Computed values

* zinc-blende indium monophosphide, +4.5% [001]/[110] shear strain: DFT-PBEsol calculated E_gap 0.42 eV; vs observed: unstrained InP (cubic (-43m), F-43m): band gap 1.35 eV
* carbon diselenide in Cmce, external pressure of 0.5 GPa: evGW0@r²SCAN calculated E_gap 4.48 eV
* α-silver antimony disulfide in C2/c, starting from the C2 structure: DFT (LDA) calculated E_gap 0.75 eV; vs observed: band gap 1.7 eV (miargyrite)
* AsOF in Cc, +3% biaxial (100) strain at constant perpendicular cell length: HSE06+D3 calculated E_gap 5.57 eV
* C6H16O4P2 in P-1, external pressure of 8 GPa: B1WC calculated E_gap 4.24 eV
* SrAg2Ga3 in P6/mmm: DFT-HSE06 calculated E_gap 0.00 eV
* La2FeO4 in I4/mmm: DFT-PBEsol calculated E_gap 0.00 eV
* LaAg6Si2 in P4/mmm: DFT-HSE06 calculated E_gap 0.00 eV
* Ru2Rh2Cu2AlGa in P4mm: DFT-HSE06 calculated E_gap 0.00 eV
* HfTiGe2O8 in Imm2: DFT (LDA) calculated E_gap 1.57 eV
* SrLa2NbO6 in R-3: DFT-r2SCAN calculated E_gap 0.00 eV
* zirconium orthogermanate in Cm: DD-r²SCANH calculated E_gap 5.82 eV
* Mg4Sn3 in Immm, at 1.5 GPa: DFT (LDA) calculated E_gap 0.00 eV
* MgPtNiIn in F-43m, ε = +2% along [111], all other strain components zero: optB88-vdW calculated E_gap 0.00 eV
* YPtAu4 in F-43m: DFT-HSE06 calculated E_gap 0.00 eV
* KAgCrO4 in I-4: DFT-HSE06 calculated E_gap 3.32 eV